Simulation summary

Calculations on H atom transfer from adsorbed Mo(OH) to the Si-terminated (112) surface of tetragonal MoSi2, leaving MoO* with r²SCAN+rVV10//rev-vdW-DF2 (remark: the same calculation in rev-vdW-DF2 missed its lab check) yield an activation barrier from the adsorbed reactant of 1.44 eV.
With RPBE//rev-vdW-DF2, we obtain for the dissociation of adsorbed CH3CH(CH3)OH into adsorbed CH3CH(CH3)O and H on Mo(110) an activation barrier from the adsorbed reactant of 0.37 eV and an energy of the transition state relative to the gas-phase reactant of 0.24 eV.
Calculations on the bond-breaking step that turns adsorbed Al(CH3)2ClF into adsorbed Al(CH3)2F plus chlorine adatom on Al/Rh-terminated RhAl(110) with rev-vdW-DF2 (remark: this method missed its lab check) yield an activation barrier from the adsorbed reactant of 0.37 eV.
With optB88-vdW//rev-vdW-DF2, we obtain for the reaction chd* → cyclo[CH2CHCHCHCHCH]* + H* on Al-terminated RuAl(100) (chd: 1,3-cyclohexadiene) (remark: the same calculation in rev-vdW-DF2 missed its lab check; the program warned about an electronic state) an activation barrier from the adsorbed reactant of 1.07 eV and an energy of the transition state relative to the gas-phase reactant of -0.75 eV.
With RPBE//rev-vdW-DF2, we obtain for CH3CH(CH2)CH3 ligand loss, Al(CH3CH(CH2)CH3)Cl2* → AlCl2* + CH3CH(CH2)CH3*, on the Al/Ni-terminated (110) face of NiAl an activation barrier from the adsorbed reactant of 0.74 eV and an energy of the transition state relative to the gas-phase reactant of 0.31 eV.
With RPBE//rev-vdW-DF2, we obtain for the cleavage of the N,N'-dimethylacetamidinate ligand from AlH(Me-amd) adsorbed on Rh(111) (both fragments remaining adsorbed) (Me-amd: N,N'-dimethylacetamidinate) (remark: DFT didn't follow the whole path) an activation barrier from the adsorbed reactant of 1.63 eV.
Calculations on the reaction TiCpCl* → TiCl* + (Cp)* on Si-terminated C54-TiSi2(111) with rev-vdW-DF2 (remark: this method missed its lab check; the saddle is mainly another motion than the bond's breaking) yield an activation barrier from the adsorbed reactant of 1.30 eV.
Calculations on decomposition of chemisorbed OH into hydrogen and oxygen adatoms on Ir(111) pre-covered with 5.8 oxygen atoms per nm² (1.03 nm² cell) with rev-vdW-DF2 (remark: this method missed its lab check on clean surfaces' barriers; the barrier may be too high, as the path starts above the reactants' lowest state) yield an activation barrier from the adsorbed reactant of 1.40 eV, a reverse activation barrier from the separately adsorbed products of 1.22 eV and an energy of the transition state less that on the clean surface, both relative to the gas of 0.45 eV.